DFT results

gaseous PH2(NCO) (name: (isocyanato)phosphine) was studied in PBE0-D3(BJ)//ωB97X-D3(BJ) (remark: not checked against measurements), where its IE_v equals 9.77 eV, its adiabatic ionisation energy equals 9.18 eV, its adiabatic EA (anion relaxes to weakly associated fragments) equals 0.27 eV and its vertical electron detachment energy of the weakly bound anionic fragment complex equals 2.75 eV.
Zinc substituting for silicon in β-trisilicon tetranitride (charge -1, spin 1/2, about Cs symmetry, nucleus: Si with 4 N at 1.72 to 1.74 Å, 1.74 Å from the atom with the most spin, mean of 2 alike) was studied in DD-PBE0 on HSE06 geometries, where its spin-up minus spin-down electron count in the atom's Voronoi cell equals 0.005 electrons.